Computed values

N substituting for the Ge atom at a dangling-bond site (three Ge back bonds) near the GeO2/Ge(001) interface, in the germanium, 0.8 Å away from interface 1 | HSE06 hybrid DFT (remark: one site in one model; shallow levels aren't counted) | stable charge across the gap of Ge: 0.00 e